DFT results

- junction between MgS and Cd0.125Mg0.875S0.9375Se0.0625 grown on Cd0.125Mg0.875S0.9375Se0.0625(001): HSE06 + SOC electron barrier from the first layer into the second -0.304 eV, hole barrier from the first layer into the second -0.226 eV, theoretical first layer's gap 4.48 eV, theoretical second layer's gap 3.95 eV
- junction between GaN and Al0.5625Ga0.4375N grown on GaN(10−10): HSE06 + SOC electron barrier from the first layer into the second 0.554 eV, theoretical first layer's gap 3.22 eV, theoretical second layer's gap 4.12 eV
- junction between Cd0.5625Mg0.4375Se and MgS0.75Te0.25 grown on MgSe(001): HSE06 + SOC electron barrier from the first layer into the second 0.958 eV, hole barrier from the first layer into the second -0.0779 eV, theoretical first layer's gap 2.20 eV, theoretical second layer's gap 3.08 eV
- GaAs/In0.1875Ga0.8125As0.75P0.25 on GaAs(001): HSE06 + SOC electron barrier from the first layer into the second -0.0529 eV, hole barrier from the first layer into the second 0.0629 eV, theoretical first layer's gap 1.30 eV, theoretical second layer's gap 1.31 eV
- In0.6875Ga0.3125As/In0.0625Al0.9375As on In0.5Al0.5As(001): HSE06 + SOC electron barrier from the first layer into the second 0.778 eV, hole barrier from the first layer into the second 0.417 eV, theoretical first layer's gap 0.479 eV, theoretical second layer's gap 1.67 eV
- AlAs0.25Sb0.75/In0.875Al0.125P on AlAs0.25Sb0.75(110): HSE06 + SOC electron barrier from the first layer into the second -0.872 eV, hole barrier from the first layer into the second 0.459 eV, theoretical first layer's gap 1.48 eV, theoretical second layer's gap 1.06 eV
- junction between ZnSe0.4375Te0.5625 and Cd0.0625Mg0.9375Se grown on CdSe(001): HSE06 + SOC electron barrier from the first layer into the second 0.174 eV, hole barrier from the first layer into the second 1.33 eV, theoretical first layer's gap 1.65 eV, theoretical second layer's gap 3.16 eV
- junction between InP and MgS0.8125Te0.1875 grown on InP(110): HSE06 + SOC (remark: this method failed a lab check: barrier for electrons) electron barrier from the first layer into the second 0.831 eV
- In0.4375Ga0.5625Sb/In0.375Al0.625Sb on In0.375Al0.625Sb(001): HSE06 + SOC electron barrier from the first layer into the second 0.715 eV, hole barrier from the first layer into the second 0.284 eV, theoretical first layer's gap 0.227 eV, theoretical second layer's gap 1.23 eV
- junction between PbTiO3 and Ba0.5Sr0.5TiO3 grown on Ba0.5Sr0.5TiO3(001): a dielectric-dependent hybrid + SOC (remark: this method failed a lab check: barrier for electrons) electron barrier from the first layer into the second 0.0237 eV
- In0.5625Ga0.4375As/In0.75Al0.25As0.9375Sb0.0625 on InAs(001): HSE06 + SOC electron barrier from the first layer into the second 0.246 eV, hole barrier from the first layer into the second 0.165 eV, theoretical first layer's gap 0.208 eV, theoretical second layer's gap 0.619 eV
- junction between In0.625Ga0.375As0.6875P0.3125 and In0.625Al0.125Ga0.25As0.0625P0.9375 grown on In0.625Al0.375As(001): HSE06 + SOC electron barrier from the first layer into the second 0.424 eV, hole barrier from the first layer into the second 0.218 eV, theoretical first layer's gap 0.732 eV, theoretical second layer's gap 1.37 eV